Calculated properties

When the reaction P-O + CH3OH → P-OCH3 + H-O of one molecule with one P-O bond in Si28B6P4O75 glass (a borophosphosilicate with Si, B and P in the atomic proportions 14:3:2) (at a representative 1.57 Å P–O bond, attacked P coordinated by 4 O, leaving O by 1 P and 1 Si, P–O–Si angle 123°) is calculated with r2SCAN on r2SCAN+rVV10 geometries (remark: not checked against measurements; the glass is a bond-switching model), the energy of the molecule beside the bond before it reacts (relative to the free gas and the empty glass) is -0.28 eV. When HCOOH* → CHOH* + O* on Ir(211) at an hfac precoverage of 1.6 nm⁻² (1.82 nm² cell, hfac: hexafluoroacetylacetonate) is calculated with RPBE//rev-vdW-DF2, the activation barrier from the adsorbed reactant is 1.02 eV and the reverse activation barrier from the separately adsorbed products is 1.22 eV. When Si-doped BAs (F-43m, 5.7×10²⁰ cm⁻³, 1.56% of As sites substituted) (periodically repeated neutral dopants, lattice constants fixed at the undoped r2SCAN values, no SOC) is calculated with LAK on r2SCAN geometries (remark: the same calculation in HSE06 missed its lab check), the theoretical change in the band gap (undoped host with as many holes in jellium) is 0.009 eV, the optical effective mass (undoped host with as many holes in jellium) is 0.338 m_e and the unscreened plasma energy (undoped host with as many holes in jellium) is 1.53 eV. When the band of the rock of CH3 bonded to N (mixed with the rock of CH3 bonded to C; rock of CH2 bonded to C and N; the lower in wavenumber of 2 such; 4 modes per cell) at the reacting site before the step (O)2Hf(NEtMe)2* + H2O → (O)2Hf(NEtMe)(OH)* + HNEtMe (earlier: Hf(NEtMe)4 binds at O-H and loses NEtMe as HNEtMe, then the grafted group loses NEtMe as HNEtMe to another O-H) on a-SiO2 terminated by OH at an areal density of 4.1 nm⁻² (1.5 nm² supercell) is calculated with PBEsol (remark: such values missed their lab check in r2SCAN+rVV10; one small patch, and a learned potential made the glass), the harmonic wavenumber (intensity-weighted mean) is 1092 cm-1. We ran LAK on r2SCAN geometries on a Zn atom (bonded to 4 O; 3.07 Å from the defect) at an O vacancy (charge 0; the missing O was bonded to 2 Ga and 1 Zn; nearest metals Zn at 1.5 Å, Ga at 1.8 Å, Ga at 2.1 Å, Zn at 3.1 Å and Zn at 3.3 Å) in a-InGaZnO (In:Ga:Zn = 1:1:2) (remark: such values missed their lab check; a learned potential made the glass; includes a lasting rearrangement of the glass) and found that its quadrupole coupling C_Q of ⁶⁷Zn is -17.3 MHz. When an O atom (of a hydroxyl; neighbours Ga at 1.88 Å (which has 4 O), In at 2.14 Å (4 O); H at 0.967 Å; 0.97 Å from the defect) at two interstitial H from a split H2 (charge 0; as one H on metal and a hydroxyl; the metals nearest to either H are Zn at 1.9 Å, In at 1.9 Å, Ga at 2.4 Å, In at 2.5 Å and Zn at 3.2 Å) in underdense amorphous InGaZnO4 of density 4.75 g/cm³ is calculated with LAK ΔSCF on r2SCAN geometries (remark: a learned potential made the glass), the core-level O 1s binding-energy shift (relative to its element's mean in the defect-free film) is 2.90 eV. When the reaction O-H* + O-TiCl3* → (O)2TiCl2* + HCl (later ligand exchange; following O-H* + TiCl4 → O-TiCl3* + HCl; the grafted Ti is bonded to one O and two OH of the surface) on hydroxylated hexagonal La2O3(0001), with 10.0 OH per nm² (1.20 nm² cell) is calculated with rev-vdW-DF2//r2SCAN+rVV10 (remark: r2SCAN+rVV10 missed its lab check on barriers; no saddle was found), the activation barrier is 1.28 eV. We ran PBEsol on rescaled r2SCAN geometries (VASP) on Ga on C's site at the intrinsic stacking fault on (111) in C (No. 227) (q = 0, including its carrier, as in heavily doped material) (remark: not checked against measurements) and found that its segregation energy (on the site nearest the fault plane, negative if bound) is -0.636 eV. We ran r2SCAN on the Te_Si–Pt_Si center in diamond cubic Si (No. 227) (total spin moment of 0 μB in the +2 charge state and 1 μB in the +1 charge state) (remark: such barriers missed their lab check, and real ones can be far lower) and found that its Marcus capture barrier (electron capture at charge +2) is 0.88 eV, its classical capture barrier from the configuration-coordinate curves (hole capture at charge +1) is 0.00 eV and its Marcus capture barrier (hole capture at charge +1) is 0.00 eV. When an O atom (bonded to 2 In and 1 Ga; 2.99 Å from the defect) at interstitial H (charge -1; as a hydroxyl; nearest metals Ga at 2.3 Å, In at 2.5 Å, Ga at 2.5 Å, In at 2.6 Å and In at 2.9 Å) in a-InGaZnO (In:Ga:Zn = 3:2:1) is calculated with HSE06 on r2SCAN geometries (remark: such values missed their lab check; a learned potential made the glass; metals trap two of the electrons, and in HSE06 such forms are almost never as stable as charge +1; includes a lasting rearrangement of the glass), the quadrupole coupling C_Q of ¹⁷O is 2.77 MHz. When the La_Hf–Ga_Hf center in HfZrO4 (No. 7) (polar orthorhombic phase, Hf and Zr in alternate (001) planes, charge -1, spin 1/2, about C1 symmetry, nucleus: Zr with 7 O at 2.05 to 2.24 Å, 2.24 Å from the atom with the most spin) is calculated with DD-PBE0 on HSE06 geometries (remark: this charge is never the stable one; the isotropic part lacks core polarization), the axial ⁹¹Zr hyperfine coupling b (A∥ = a + 2b) is 0.50 MHz. When the point defect Re_Ga in hexagonal GaN (charge +2, spin 1, about C3v symmetry, nucleus: N with 1 Re at 1.92 Å and 3 Ga at 2.02 to 2.04 Å, 1.92 Å from the atom with the most spin, mean of 3 alike) is calculated with r2SCAN on HSE06 geometries (remark: in a test radical the isotropic part was over 25% off the all-electron value), the isotropic ¹⁴N hyperfine coupling a is 1.05 MHz and the axial ¹⁴N hyperfine coupling b (A∥ = a + 2b) is -1.25 MHz. When the gas-phase reaction MoO2(acac)2 + SiH3NHSiH3 → MoO2(N(SiH3)2)(acac) + Hacac (second reactant: a molecular model of an imide bridge; surface modeled: silicon nitride; Hacac: acetylacetone (enol), acac: acetylacetonate) is calculated with transition-state theory with Eckart tunneling on ωB97M-V//ωB97X-D3(BJ) (ωB97X-V for some structures) (remark: not checked against measurements), the log10 of the reaction probability per collision (100 °C, high-pressure limit) is -9.5, the log10 of the reaction probability per collision (200 °C, high-pressure limit) is -8.9, the log10 of the reaction probability per collision (300 °C, high-pressure limit) is -8.4 and the log10 of the reaction probability per collision (400 °C, high-pressure limit) is -8.1. When Ca on Al's site next to interstitial H in wurtzite AlN (P63mc) (net spin 1 μB at charge -1 and 0 μB at charge -2) is calculated with HSE06 (remark: one charge is never the lowest (negative U); the pair isn't bound at some charges; such values missed their lab check), the relaxation energy (charge -1, from the geometry of charge -2) is 1.12 eV, the Huang Rhys factor (charge -1, from the geometry of charge -2) is 18, the effective phonon energy (charge -1, along the -1/-2 configuration coordinate) is 56 meV, the relaxation energy (charge -2, from the geometry of charge -1) is 1.37 eV, the Huang Rhys factor (charge -2, from the geometry of charge -1) is 20 and the effective phonon energy (charge -2, along the -1/-2 configuration coordinate) is 65 meV. When the reaction Ni(tmeda)Cl2* → Ni(CH3N(CH3)CH2CHN(CH3)CH3)Cl2* + H* on Ni(111) (tmeda: tetramethylethylenediamine) is calculated with r2SCAN+rVV10//rev-vdW-DF2 (remark: the same calculation in rev-vdW-DF2 missed its lab check; may be bound too weakly, as this method favours another spin; the barrier may be far too high, as the path may not begin at the reactant's lowest pose; it probably has a faster way to split; only an estimate, as no saddle converged), the activation barrier from the adsorbed reactant is 1.49 eV and the energy of the transition state relative to the gas-phase reactant is -0.89 eV. When the point defect Ge_S in Zn4SeS3 (No. 215) (atomically ordered alloy) is calculated with r2SCAN with HSE06 band edges (remark: an unsure finite-size correction; the host's gap may be too narrow), the transition level above valence band (+4/+1) is 0.39 eV and the transition level below conduction band (+4/+1) is 2.65 eV.